MgZrTi2C [P4/mmm] by r²SCAN -> ħω_p 1.75 eV, root mean square (RMS) electron velocity on the Fermi surface 2.48 ×10⁵ m/s, ρλ 44.8 ×10⁻¹⁶ Ω m², minimum unscreened plasma frequency 1.67 eV, Drude plasma energy (maximum over directions) 1.91 eV, resistivity scaling figure of merit ρλ for the best axis 39.7 ×10⁻¹⁶ Ω m²